Computed values

Within r2SCAN+rVV10, YNb2Si2C (P4/mmm) is found to have a theoretical density of 5.63 g/cc, an energy above the convex hull of competing phases of 182 meV atom⁻¹, a cohesive energy (E_coh) of 6.49 eV/atom and a total density of states (TDOS) at EF of 0.41 per eV per atom. Within r²SCAN, CuPtO2 (C2/m) is found to have a volume per atom of 13 Å³/atom.